CoRuNi$_{2}$Si$_{2}$ (Pmn2$_{1}$) by HSE -> net magnetic moment μ 0.27 μB/atom
Pt2Pd5Al (Pbam) by r²SCAN -> a-axis lattice constant 5.488 Å, lattice constant b 10.97 Å, c 3.925 Å